ordered In₀.₅GaAl₀.₅O₃ [P2₁/m] by r2SCAN -> bulk elastic modulus 172 GPa
ordered Ba₀.₂₅Sr₂.₇₅Fe₂O₆ [C2/m] by r2SCAN+U -> bulk elastic modulus 120 GPa
ErAs [Fm-3m] by r2SCAN -> bulk elastic modulus 86 GPa
Ni₂CoSi₆ [Immm] by r2SCAN -> bulk elastic modulus 184 GPa
Co₂AgO₄ [Fd3̄m] by r2SCAN -> bulk elastic modulus 202 GPa
LiTlBa₂Mg₄W₂O₂₄P₄ [C2] by r2SCAN+rVV10 -> bulk elastic modulus 83 GPa
AuAlF8 [P-1] by r2SCAN+rVV10 -> bulk elastic modulus 29 GPa
Hg₂Rh₅RuTi₇ [I4mm] by r2SCAN -> bulk elastic modulus 153 GPa
CuNdO₃ [R3̄c] by r2SCAN -> bulk elastic modulus 185 GPa
HfCdBaTe₄ [Ama2] by r2SCAN+rVV10 -> bulk elastic modulus 24 GPa
Al₃Co₉Ti₄ [P4/mmm] by r2SCAN -> bulk elastic modulus 176 GPa
GaGe₃As₄ [P4₃32] by r2SCAN+rVV10 -> bulk elastic modulus 37 GPa